Computed values

compound; space group; system; theory; remark; result
diamond cubic Si; Fd-3m; B on Si's site next to interstitial Mn, charge +1, spin 5/2, about C3v symmetry, nucleus: Si with 4 Si at 2.35 to 2.36 Å, 4.64 Å from the atom with the most spin, mean of 3 alike; r2SCAN on HSE06 geometries; -; net spin on the atom (in its Voronoi cell) 0.010 electrons
m-HfO2; -; Ta_{i}, charge -2, spin 1/2, about C1 symmetry, nucleus: Ta with 5 O at 2.12 to 2.22 Å and 3 Hf at 2.56 to 2.84 Å, part of the defect and with the most spin; DD-PBE0 on HSE06 geometries; this charge is never the stable one; net spin on the atom (in its Voronoi cell) 0.495 electrons
alpha-quartz SiO2; P3221; Fe on Si's site, charge -1, spin 5/2, about C2 symmetry, nucleus: Fe with 4 O at 1.83 to 1.84 Å, part of the defect and with the most spin; PBEsol on HSE06 geometries; -; net spin on the atom (in its Voronoi cell) 4.009 electrons
4H-SiC; P63mc; C on Si's site next to a vacancy of Si, 4H polytype, charge -3, spin 1/2, on the hexagonal site of Si and the quasi-cubic site of Si, about Cs symmetry, nucleus: C with 1 C at 1.69 Å and 3 Si at 1.92 to 1.95 Å, 2.74 Å from the atom with the most spin; r2SCAN on HSE06 geometries; -; net spin on the atom (in its Voronoi cell) 0.043 electrons
zinc-blende SiGe; F-43m; vacancy of Si, an ordered alloy, charge -2, spin 1, about C3v symmetry, nucleus: Ge with 3 Si at 2.41 to 2.44 Å, with the most spin, mean of 3 alike; HSE06; the ground state is unsure; "net spin on the atom (in its Voronoi cell) 0.302 electrons; net s spin on the atom (in its PAW sphere) 0.061 electrons; net p spin on the atom (in its PAW sphere) 0.124 electrons; net d spin on the atom (in its PAW sphere) 0.001 electrons"
beta-Si3N4; -; N_{Si}, charge 0, spin 1/2, about C1 symmetry, nucleus: Si with 4 N at 1.71 to 1.79 Å, 2.8 Å from the atom with the most spin; DD-PBE0 on HSE06 geometries; -; net spin on the atom (in its Voronoi cell) 0.007 electrons